- Zn(C₂H₅)F* fragmentation step giving ZnF* + C₂H₅* on an W(110) slab: rev-vdW-DF2 (remark: this method puts whole depositions too far uphill; an adsorbate has partly split) ΔE_r (each adsorbed species calculated separately) -0.63 eV
- an isolated pair of neutral He and Lu atoms, lowest electronic state found, relative to the separate atoms: scalar-relativistic CCSD(T) (remark: not checked against measurements) interaction energy at a separation of 0.35 Å 647.4 eV, interaction energy at a separation of 0.4 Å 456.9 eV, interaction energy at a separation of 0.45 Å 329.5 eV, interaction energy at a separation of 0.5 Å 241.5 eV, interaction energy at a separation of 0.6 Å 136.0 eV, interaction energy at a separation of 0.7 Å 81.69 eV
- CaF2-type AuAl₂(110) with a single adsorbed F atom per supercell, 153 Å² surface supercell: DFT (r2SCAN) (remark: the bare face reconstructs in this cell) mean Al-F bond length between added atoms and substrate 1.85 angstrom
- N₂O adsorbed on the Rh(111) surface: r2SCAN+rVV10//rev-vdW-DF2 (remark: the same calculation in rev-vdW-DF2 missed its lab check; the slab's lower magnetic state isn't used) chemisorption or physisorption energy (negative if bound) -0.79 eV, ΔE_form with NH₃, H₂O and H₂ gases as the energy reference 4.09 eV
- amorphous In-Ga-Zn oxide (In:Ga:Zn = 2:1:1), In atom (bonded to 6 O; 3.97 Å from the defect) at an O vacancy (charge +2; the missing O was bonded to 3 In and 1 Zn; nearest metals In at 2.2 Å, In at 2.6 Å, Zn at 2.7 Å, In at 2.7 Å and In at 3.3 Å): HSE06 on r2SCAN geometries (remark: such values missed their lab check, which had only other elements; a learned potential made the glass; includes a lasting rearrangement of the glass) ¹¹⁵In NQCC (C_Q) -295 MHz
- first intermediate in the aqueous oxidation of the Ge-Si bond of GeH2(SiH3)-SiH3 (a cluster model of SiGe) by H2O2 with F⁻, 3 further explicit waters, etchant at 1 mol/L, its parts already together, multistep oxidation; at this point: with the bond whole: B3LYP-D4/C-PCM germanium–silicon separation along the bond to the leaving group 2.519 angstrom
- gas-phase reaction Al(CH3CH(CH2)CH3)2Cl → Al(CH3CH(CH2)CH3)(CH3CHCH2)Cl + CH3: a collision-limit estimate on PBE0-D3(BJ) with Lindemann falloff (remark: not checked against measurements) log10(k_max / s⁻¹) at 300 °C in 100 Pa N₂, with k_max an upper bound on the rate constant -9.0
- oxidative addition CuCl(g) + NH₃(g) → CuH(NH₂)Cl(g): transition-state theory with Eckart tunneling on CCSD(T)//ωB97X-D3(BJ) (remark: the same calculation in ωB97M-V missed its lab check on rates; needs a change of spin, so may be far slower; may be far slower at low pressure; the pair may be trapped as a complex; a path in another spin may be far faster; its basis overbinds saddles with such heavy atoms, so the barrier is probably too low) log10 of the high-pressure-limit rate constant (cm³ molecule⁻¹ s⁻¹) for the triplet pathway at 100 °C -49.2, log10 of the high-pressure-limit rate constant (cm³ molecule⁻¹ s⁻¹) for the triplet pathway at 200 °C -41.4, log10 of the high-pressure-limit rate constant (cm³ molecule⁻¹ s⁻¹) for the triplet pathway at 300 °C -36.2, log10 of the high-pressure-limit rate constant (cm³ molecule⁻¹ s⁻¹) for the triplet pathway at 400 °C -32.5